DFT results

Cu₄O₁₇P₄SrTi in P42₁2, No. 90 was studied in r2SCAN and HSE06 (remark: signs depend on the cell's orientation), where its piezoelectric modulus d14 equals 8.6 pC/N.
paraelectric antimony sulfoiodide in Pnma, No. 62 was studied in HSE, where its optical dielectric constant equals 8.68, its index of refraction (n) equals 2.95, its optical birefringence equals 0.934, its sub-gap reflectivity R equals 0.243 and its α_e equals 15.5 Å³ per formula unit. Experiment gives SbSI (phase not stated) an electronic permittivity of 10 (along c, 295 K) and a refractive index of 3.2 (middle principal value).
Within r2SCAN with spin–orbit coupling, holes in LaMg₂N₄Ta in Pmn2₁, No. 31 is found to have a highest power factor normalised by the relaxation time at room temperature of 12 ×10¹⁰ W/(m K² s), a highest power factor normalised by the relaxation time at 600 K of 27 ×10¹⁰ W/(m K² s) and a highest power factor normalised by the relaxation time at 900 K of 36 ×10¹⁰ W/(m K² s).
Within r²SCAN, Al₄La in I4/mmm, No. 139 is found to have a largest phonon frequency in the Brillouin zone of 386 cm-1, a phonon band center of 207 cm-1, a first-moment Debye temperature of 398 K, a largest phonon band gap of 43 cm-1, a zero-point vibrational energy (ZPVE) of 38.6 meV atom⁻¹ and a constant-volume specific heat (Cv, 298 K) of 0.458 J/(g K).
Within r²SCAN, Mg2VN3 in Cmc21 is found to have an index of refraction for a-polarized light of 2.369, a refractive index for light polarized along the b axis of 2.338 and an index of refraction for c-polarized light of 2.447.
Within r2SCAN+rVV10, ZnGa2TeSe3 in P1 (at 300 K) is found to have a heat-carrier mean free path (median) of 96 nm, a median group speed of heat-conducting phonon modes of 2.1 km/s and a median relaxation time of heat-carrying phonons of 42 ps.
strontium germanate in C2/c, No. 15 was studied in r²SCAN, where its largest phonon frequency in the Brillouin zone equals 901 cm-1, its frequency of the highest longitudinal optical (LO) mode at the Γ point equals 888 cm-1, its phonon band center equals 346 cm-1, its first-moment Debye temperature equals 663 K, its largest phonon band gap equals 161 cm-1 and its zero-point vibrational energy (ZPVE) equals 64.3 meV atom⁻¹.
barium pyroborate in P-1, No. 2 was studied in HSE, where its optical dielectric constant equals 2.77, its index of refraction (n) equals 1.67, its optical birefringence equals 0.083, its sub-gap reflectivity R equals 0.062 and its α_e equals 12.6 Å³ per formula unit.